DFT results

- clean ruthenium (0001) surface, reaction Hf(NMe2)4 → C8H23HfN4* + H* (by C-H scission; Hf(NMe2)4 = tetrakis(dimethylamido)hafnium) at a full inhibitor layer of 1,2,4-triazole (bound by triazole → C2H3N3*; 3.8 per nm²), slab cell with a surface area of 1.57 nm²: r²SCAN+rVV10 Bader net atomic charge of the reacting Ru at the saddle point 0.07 e, Bader net atomic charge of the reacting C at the saddle point 0.48 e, Bader net atomic charge of the reacting H at the saddle point -0.15 e